P63mc InN(10-10) on Cmc21 Mg2PN3(100) / r2SCAN+rVV10 with HSE06 band edges / VBM of InN relative to Mg2PN3 -0.196 eV / CBM of InN relative to Mg2PN3 -4.66 eV
BaTi2O5(001) with a Bi3Se4(0001) overlayer / r2SCAN+rVV10 / shortest interfacial contact distance 3.21 Å / interface dipole barrier 0.346 eV
orthorhombic Au5Pd6As (space group Cmmm), partner: MgO(001) / r²SCAN / work of adhesion to MgO(001) (r2SCAN) 0.59 J/m²
Pm-3m TiRu(110) on F-43m SiGe(110) / r2SCAN+rVV10 / shortest interfacial contact distance 2.39 Å / interface dipole barrier -0.383 eV
MgSiN2(120) with a WB2(0001) overlayer, lattice match 2 / r2SCAN+rVV10 / shortest interfacial contact distance 1.98 Å / interface dipole barrier 1.17 eV
F-43m GaAs(100) on I41/a SrMoO4(001) / r2SCAN+rVV10 with HSE06 band edges / VBM of GaAs relative to SrMoO4 4.31 eV / CBM of GaAs relative to SrMoO4 0.432 eV
GaSb(001) with an YSb overlayer / r²SCAN / interfacial energy γ 0.522 J/m²
FePt(001) with a Zr5Ge3(10-10) overlayer / r2SCAN+rVV10 / shortest interfacial contact distance 2.42 Å